- Al solute at the Σ5(210)[001] STGB in fcc Ir, 1 solute atom per 0.83 nm²: RPBE (remark: the same calculation in r2SCAN missed its lab check) E<sub>seg</sub> at the most favorable segregation site, relative to a substitutional site in bulk Ir (negative if bound) -0.39 eV